{"formula": "Cu", "sg": "Fm-3m", "case": "atomic O_ads on the (100) face, (9 -1 1) vicinal without reconstruction, 11.4 Å wide terraces separated by steps running along [011], step-bound O with bonds to 2 edge Cu and 1 Cu at the bottom of the step, O–O spacing 7.6 Å along the step", "xc": "DFT (PBEsol)", "z − z(unrelaxed step edge) [angstrom]": 0.30, "signed horizontal distance from the ideal, unrelaxed step edge (downhill positive) [angstrom]": 1.14, "minimum O-Cu distance [angstrom]": 1.84}
{"formula": "Ru", "sg": "P6_3/mmc", "case": "foreign Al atom on the (0001) crystal face, unreconstructed vicinal (01-19) surface with alternating A and B steps, mean terrace width 10.5 Å, Al substituting for an edge Ru atom of the close-packed B step (triangular microfacet), one Al per 8.1 Å of step length", "xc": "DFT (PBEsol)", "z − z(unrelaxed step edge) [angstrom]": -0.03, "signed horizontal distance from the ideal, unrelaxed step edge (downhill positive) [angstrom]": -0.07, "minimum Al-Ru distance [angstrom]": 2.62}